DFT results

According to DFT-PBE, TaWN2 (space group P-6m2) (ε_biax = -2.25% in the (10-10) plane) has a DOS within ~0.2 eV of EF of 0.405 states/eV per atom and a Fermi-surface average of vF of 5.588 10⁵ m/s.